Computed values

| Compound | Case | Theory | Remark | Lower bound of log10 of the TiN(100)-to-Si₃N₄ uptake-rate ratio at 150 °C | Lower bound of log10 of the TiN(100)-to-Si₃N₄ uptake-rate ratio at 250 °C | Lower bound of log10 of the TiN(100)-to-Si₃N₄ uptake-rate ratio at 350 °C | Upper-bound log10 uptake-rate ratio TiN(100)/Si₃N₄ at 150 °C | Upper-bound log10 uptake-rate ratio TiN(100)/Si₃N₄ at 250 °C | Upper-bound log10 uptake-rate ratio TiN(100)/Si₃N₄ at 350 °C |
|---|---|---|---|---|---|---|---|---|---|
| bare (100)-oriented TiN relative to amorphous Si₃N₄ with surface group densities of 4.3 nm⁻² for NH₂ and 4.3 nm⁻² for NH | initial uptake of tricarbonyl(2,3-dimethylbutadiene)ruthenium after the inhibitor 3-hexyne (100 Pa; a full layer wherever it stays), p_precursor = 10 Pa | transition-state theory on optB88-vdW//r2SCAN+rVV10 (no better than guessing on published processes) | r2SCAN+rVV10 missed its lab check on sticking probabilities; first steps on ideal surfaces, not a film's selectivity; one patch of a glass that a learned potential made; the limits are for a further step that takes 1 s or no time; the slab has a lower form; this approach missed its lab check on selectivity; uptake on TiN(100) is rough | -12.8 | -13.4 | -13.8 | -10.7 | -9.1 | -8.1 |